Q: What does HSE06 give for FrPbBi [Imm2]?
A: The lattice constant a is 7.275 Å, the lattice constant b is 7.481 Å, the lattice constant c is 10.43 Å, the density is 7.479 g/cm³, the mean distance to the nearest neighbour is 3.467 Å and the shortest distance between two atoms is 3.020 Å.

Task: estimate the PBEsol result for a Ni dopant on a Cu site (Ni_Cu) in Sr2CuCrO3S [P4/nmm] (dopant: Ni, 12.5%).
Answer: calculated widest gap near the Fermi level 0.259 eV and calculated gap between filled and empty levels 0.000 eV

Task: estimate the r²SCAN result for a neutral vacancy on the Cr sublattice (V_Cr) (site 1 of 2) in Ta4Cr2C3 [P3m1] (pure-element reservoirs, 36-atom supercell).
Answer: defect formation energy 3.17 eV

Task: estimate the EAM (force field) result for the (10-11) W7Co6 surface [R-3m] (12.2 Å thick).
Answer: surface energy 2.59 J/m²

Q: What does PBEsol give for a Ti dopant on a Zr site (Ti_Zr) in Zr6C2N [P-31m] (1/18 substitution)?
A: The density of states within about 0.4 eV of the Fermi level is 0.808 states/eV per atom.

Q: What does PET-OMat-S+D3(BJ) (machine-learned potential) give for In2GaTeSe2 [Cm]?
A: The bulk modulus is 27 GPa.

As measured, AgI (P63mc) has a band gap of 2.8 eV (wurtzite, 300 K).
Q: What does HSE06@PBE give for β-silver(I) iodide [P63mc]?
A: The calculated band gap is 2.45 eV.

Q: What does r²SCAN give for a neutral C-on-S antisite in LiCNS [Pnma] (32-atom cell)?
A: The calculated widest gap near the Fermi level is 1.951 eV and the calculated gap between filled and empty levels is 1.625 eV.